LAK ΔSCF on r²SCAN geometries run on low-density non-crystalline InGaZnO4 (mass density 5.24 g/cm³), Ga atom (with a share of the trapped electrons; neighbours O at 1.84, 1.84 and 2.00 Å; nearest metal Ga at 2.42 Å; 3.32 Å from the defect) at interstitial H (charge -1; as a hydroxyl; nearest metals Zn at 2.5 Å, Ga at 2.7 Å, In at 2.9 Å, Ga at 3.3 Å and Ga at 3.6 Å) (remark: not checked against measurements; a learned potential made the glass; metals trap two of the electrons, and in HSE06 such forms are almost never as stable as charge +1; includes a lasting rearrangement of the glass; without the cell's charged background, about 0.2 eV higher per unit of positive charge) finished: core-level Ga 2p binding-energy shift (relative to its element's mean in the defect-free film) = -0.30 eV